HISS gives a vacancy–hafnium defect pair (VN–HfSi) in beta-Si3N4 (3-fold Si-coordinated N site, mean distance 1.73 Å, total magnetic moment 0 μB for q = +3 and 1 μB for q = +2, metastable configuration for q = +2) (remark: one charge is never the lowest (negative U); such values missed their lab check) a reorganisation energy λ for q = +3, starting at the q = +2 equilibrium geometry of 1.62 eV and a reorganisation energy λ for q = +2, starting at the q = +3 equilibrium geometry of 1.72 eV.

HISS gives a hydrogen–calcium defect pair (H_i–Ca_Hf) in m-HfO2 (M_tot = 1 μ_B at q = +2, M_tot = 0 μ_B at q = +1) (remark: the same atoms are lower as another defect; from an extrapolated curve; such values missed their lab check) a reorganisation energy λ for q = +2, starting at the q = +1 equilibrium geometry of 1.35 eV and a dimensionless Huang–Rhys coupling constant S for the defect relaxing in charge state +2 from its charge +1 geometry of 43.

DD-r2SCAN predicts that interstitial ruthenium (Ru_i) in 4H-SiC (M_tot = 0 μ_B at q = +2, M_tot = 1 μ_B at q = +1) (remark: such values missed their lab check) has a reorganisation energy λ for q = +2, starting at the q = +1 equilibrium geometry of 0.45 eV, a dimensionless Huang–Rhys coupling constant S for the defect relaxing in charge state +2 from its charge +1 geometry of 7.4, an effective vibrational energy ħΩ of the charge +2 state along the +2/+1 configuration coordinate of 54 meV, a reorganisation energy λ for q = +1, starting at the q = +2 equilibrium geometry of 0.31 eV, a dimensionless Huang–Rhys coupling constant S for the defect relaxing in charge state +1 from its charge +2 geometry of 5.8 and an effective vibrational energy ħΩ of the charge +1 state along the +2/+1 configuration coordinate of 44 meV.

DFT-HSE06 predicts that a nitrogen–germanium defect pair (N_i–Ge_Si) in Si-I (M_tot = 0 μ_B at q = +1, M_tot = 1 μ_B at q = 0) (remark: such values missed their lab check) has a reorganisation energy λ for q = +1, starting at the q = 0 equilibrium geometry of 0.19 eV, a dimensionless Huang–Rhys coupling constant S for the defect relaxing in charge state +1 from its charge 0 geometry of 10, an effective vibrational energy ħΩ of the charge +1 state along the +1/0 configuration coordinate of 18 meV, a reorganisation energy λ for q = 0, starting at the q = +1 equilibrium geometry of 0.10 eV, a dimensionless Huang–Rhys coupling constant S for the defect relaxing in charge state 0 from its charge +1 geometry of 4.8 and an effective vibrational energy ħΩ of the charge 0 state along the +1/0 configuration coordinate of 22 meV.